Calculated properties

We ran PBEsol on r²SCAN geometries on the model's 21 Hf atoms bonded to six O in the amorphous HfO2 in a stack of amorphous HfO2 capacitor with TiN(111) electrodes and 5.2 excess O atoms per nm² (remark: atoms' shifts narrowly missed their lab check; one small model of the interface; the stack has a lower, rebuilt form; the shift's zero is unsure by a few tenths of an eV; the frozen core made Hf's shifts 21% too large in test molecules) and found that its average initial-state Hf 4f core-level shift relative to the mean line in amorphous HfO2 3 to 5.5 Å from the metal is 0.03 eV, its minimum initial-state Hf 4f core-level shift relative to the mean line in amorphous HfO2 3 to 5.5 Å from the metal is -0.75 eV and its maximum initial-state Hf 4f core-level shift relative to the mean line in amorphous HfO2 3 to 5.5 Å from the metal is 0.45 eV.